DFT results

1. LiNa₃S₄Zn₂ in Imm2, at 5 gigapascals: PBEsol CBM effective mass 0.24 m_0
2. AuBr₄Ga in C2/m, in the AuInBr₄ lattice: LDA (remark: doubtful: the gap is so narrow that the bands may be inverted) CBM effective mass 0.35 m_0